BaTeI in C2/m, Se at the I position, 1 in every 10 substituted by HSE06 (remark: doubtful: the cells may be in different spin or electronic states, so their differences needn't come from the stated change) => calculated widest gap near the Fermi level 1.282 eV
Sn5Cd4GeO16 in P-1, neutral Cd monovacancy (site 2 of 2), 26-site supercell by RS-DDH => calculated widest gap near the Fermi level 2.436 eV, calculated gap between filled and empty levels 2.436 eV, net spin moment of the cell 2 μB, largest spin moment on one atom 0.854 μB
MoO2Cl2 in Cc, neutral Cl vacancy (site 2 of 2), 30-atom cell by HSE06 (remark: doubtful) => calculated widest gap near the Fermi level 1.581 eV
Hf2Sn2S5Se3 in Pm by HSE06+D3(BJ) => calculated widest gap near the Fermi level 1.306 eV, calculated gap between filled and empty levels 1.306 eV